Simulation summary

At the MACE-MPA-0 (machine-learned potential) level, TaSiC2 in R3m shows a lowest optical phonon at the zone centre (negative if imaginary) of 131.9 cm⁻¹. At the GFN1-xTB (tight binding) level, Si4Ge3C in P-43m shows a density of states within about 0.4 eV of the Fermi level of 0.168 states/eV per atom, a highest zone-centre vibration of the computed cell of 428.5 cm⁻¹ and an energy of mixing from SiGe and SiC in the F-43m structure of 138.2 meV/atom. According to PBEsol, a neutral Cl-on-Br antisite in a sheet of Ti2N2ClBr (24-atom cell) (remark: doubtful) has an ionization potential of 6.17 eV. At the HSE06 level, ordered KMgSb0.25As0.75 in I4mm (remark: doubtful: it includes the strain energy of another functional's geometry) shows an energy of mixing from KMgAs and KMgSb in the P4/nmm structure of 8.151 meV/atom. According to PBEsol, a neutral Sb-on-Ti antisite in TiSb2 in I4/mcm (24-atom cell, Sb-rich) has a formation energy of 1.59 eV. At the PET-OMAD-S (machine-learned potential) level, the (010) face of mohite (Cu2SnS3) (5.7 Å film) shows a surface energy of 0.45 J/m2. At the PBEsol level, the (010) surface of CoFe in P21/m (7.9 Å film) shows a density of states within about 0.2 eV of the Fermi level of 0.979 states/eV per atom, a spin polarisation near the Fermi level of -66.56 % and a largest spin moment on one atom of 2.732 μB. At the PET-OMat-S (machine-learned potential) level, Cs3LaLu2S6 in C2/m shows a formation energy of -1.84 eV/atom. At the PBE level, Hf3Zr4N7 in P-1 shows a density of states within about 0.4 eV of the Fermi level of 0.326 states/eV per atom. At the PET-OMAD-S (machine-learned potential) level, the MoCoNiCu (100) surface in I-4m2 (7.2 Å film) shows a surface energy of 2.60 J/m2. At the PET-OMat-S (machine-learned potential) level, HgZn5Se6 in Pm shows a shear modulus (Hill average) of 24.48 GPa, a Young's modulus (Hill average) of 63.60 GPa and a Poisson's ratio (Hill average) of 0.299. At the PBE level, a nanosheet of ScNbSe2Te2 shows a lattice constant a of 3.670 Å, a lattice constant b of 6.592 Å and a height between the outermost atoms of 3.768 Å. At the LDA level, Ti2SO in Imm2 shows a theoretical band gap of 0.00 eV. At the PBEsol+D3(BJ) level, Cd-site Ga in Cu2CdSnTe2S2 in Fmm2 (20% Ga) shows a theoretical gap between filled and empty levels of 0.000 eV. According to revPBE, the zincblende ZnSe (110) surface (5.9 Å film) (remark: doubtful: it includes the strain energy of another functional's geometry) has a surface energy of 0.21 J/m2. In experiments on it, the surface energy is 0.6 J/m² ((110) face, fracture energy, fracture experiments). According to PBEsol, the MnSe (10-10) surface in P63/mmc (13.1 Å film) (remark: not the ground state) has a surface energy of 0.62 J/m2.